r²SCAN gives GdPb2SbO6 (C2/m) a magnetisation of 0.56 T.
r²SCAN predicts that PdTi2N (R3m) has a magnetisation of 0.047 T and a spin polarisation at Fermi level of -19 %.
r2SCAN+rVV10 predicts that CeLa2Br6 (C2/m) has a magnetisation of 0.16 T.
r²SCAN predicts that Ba3Zn2Al4 (P-6m2) has a magnetisation of 0.008 T and a spin polarisation at Fermi level of -15 %.
r2SCAN+U+rVV10 predicts that MnBaKCl5 (C2/c) has a magnetisation of 0.22 T.
r²SCAN gives Ni4Sb (Imma) a magnetisation of 0.31 T and a spin polarisation at Fermi level of -48 %.
r²SCAN gives ZnAgY4 (P4/mmm) a magnetisation of 0.16 T and a spin polarisation at Fermi level of 14 %.
r²SCAN gives NiYLa2 (Pnma) a magnetisation of 0.032 T and a spin polarisation at Fermi level of 4 %.
r²SCAN predicts that Sn2Cr3Se6 (C2/m) has a magnetisation of 0.46 T and a spin polarisation at Fermi level of 94 %.
r²SCAN gives SnMnAu2 (P4/mmm) a magnetisation of 0.67 T and a spin polarisation at Fermi level of -27 %.
r2SCAN+U gives Ca5Co3Si4O16 (P-1) a magnetisation of 0.30 T.
r²SCAN gives Mn7Hf2 (C2/m) a magnetisation of 0.16 T and a spin polarisation at Fermi level of -20 %.
r2SCAN+U gives Ce2FrBr8 (P-1) a magnetisation of 0.027 T.
r2SCAN+U+rVV10 gives PuCo2CsCl8 (R32) a magnetisation of 0.035 T.
r2SCAN+U gives Al8Fe3Mg9Si12O48 (P1) a magnetisation of 0.062 T.
r2SCAN+U predicts that CrK5O4F2 (Amm2) has a magnetisation of 0.052 T.